DFT results

When Pm substituting for Ga in Ga$_{27}$As$_{26}$N (space group P1, triclinic) (Wyckoff site 1a, (x, y, z) = (0.7, 0.38, 0.38), atomic chemical potentials minimizing the defect formation energy) is calculated with r²SCAN with HSE06 band edges, the formation energy (charge 0, Fermi level at VBM) is 1.31 eV. We ran HSE06 on Cl on S's site next to a vacancy of S in zinc-blende ZnS (space group F-43m) (remark: the host may rearrange around Cl_S–v_S(0); the host may rearrange around Cl_S–v_S(-1)) and found that its (0/-) charge transition level above the VBM is 2.72 eV and its (0/-) charge transition level below the CBM is 0.65 eV. When the CuAlCOCl$_4$ (001) surface (space group P$\bar{1}$, triclinic) (outermost layer Cl, subsurface Cl and CuAlCO) is calculated with r²SCAN+rVV10, the theoretical band gap at the surface is 4.02 eV. When a dilute Fe impurity in CeZn$_3$ (space group Pnma, orthorhombic) is calculated with r2SCAN (remark: it replaces Zn), the heat of solution ΔH$_{sol}$ at the solubility limit is 0.82 eV, the solute-induced volume change is -2.7 Å³ per solute atom and the magnetic moment of the solute atom is 2.9 μB.